At the PET-OMat-S+D3(BJ) (machine-learned potential) level, the (1 1 0) face of tetragonal YSc$_{3}$InN$_{5}$ (space group I4mm, No. 107) (6.9 Å thick) shows a specific surface energy of 1.39 J m-2.

According to MACE-MPA-0 (machine-learned potential), a neutral Sn interstitial in α-Sn (space group Fd-3m) (32-atom cell, from the pure elements) has a defect formation enthalpy ΔH$_{f}$ of 1.85 eV.